r2SCAN+U gives the MoVFeO$_{7}$(010) surface [No. 2] (O termination above FeO$_{4}$, from the bulk band edges) an ionization energy of 7.8 eV.

r2SCAN+U gives the MoSr$_{4}$O$_{6}$(001) surface [No. 15] (Sr termination above 2 O, from the bulk band edges) an ionization energy of 3.0 eV.

r2SCAN predicts that the (010) surface of FeAsS [P21/c] (ending in AsS over Fe, from the bulk band edges) has an ionization energy of 5.4 eV.

HSE06 gives the Ru$_{2}$SrO$_{6}$(10$\bar{1}$0) surface [No. 193] (half a layer of SrO$_{2}$ termination above Ru, from the bulk band edges) an ionization energy of 7.0 eV.

r2SCAN gives the TlNa$_{3}$Cs$_{2}$O$_{4}$(011) surface [No. 14] (O termination above Na, from the bulk band edges) an ionization energy of 3.4 eV.

r2SCAN gives the AgBi$_{3}$O$_{10}$P$_{2}$(001) surface [No. 1] (O termination above BiO, from the bulk band edges) an ionization energy of 6.2 eV.

HSE06 predicts that the Bi$_{2}$Mg$_{2}$Ca(0001) surface [No. 164] (half a layer of Ca termination above Bi, from the bulk band edges) has an ionization energy of 2.5 eV.

r2SCAN+rVV10 predicts that the (0001) surface of Ge3As2Te6 [R-3m] (ending in Te over As, from the bulk band edges) has an ionization energy of 4.5 eV.

r2SCAN predicts that the NbCa$_{7}$Si$_{2}$N$_{9}$(010) surface [No. 11] (half a layer of Ca termination above Ca, half a layer of Ca and 2 N, from the bulk band edges) (remark: The ionisation energy lies outside the usual range, so it may be wrong) has an ionization energy of 1.6 eV.

r2SCAN+U predicts that the (011) surface of Sr(VO)2(AsO4)2 [P212121] (ending in OAs (out of OAs2) over 2 O (out of O5As) and OAs, from the bulk band edges) has an ionization energy of 6.7 eV.

HSE06 predicts that the Hf$_{3}$Ba$_{4}$S$_{10}$(001) surface [No. 139] (S termination above Ba, from the bulk band edges) has an ionization energy of 4.7 eV.

r2SCAN gives the (11-1) surface of LaMoO4F [C2/m] (ending in O over MoO and O, from the bulk band edges) an ionization energy of 9.3 eV.

r2SCAN predicts that the Sn$_{2}$PdRuNb$_{2}$(110) surface [No. 122] (Sn2PdRuNb2 termination above Sn2PdRuNb2, from the bulk band edges) has an ionization energy of 4.7 eV.

r2SCAN predicts that the TaCuS$_{3}$(102) surface [No. 62] (S termination above S, from the bulk band edges) has an ionization energy of 5.8 eV.

HSE06 predicts that the (110) surface of K2S3 [Cmc21] (ending in K over S and S, from the bulk band edges) has an ionization energy of 4.5 eV.

r2SCAN predicts that the Ga$_{2}$Ca$_{3}$P$_{4}$(100) surface [No. 15] (half a layer of Ca termination above P, from the bulk band edges) has an ionization energy of 2.3 eV.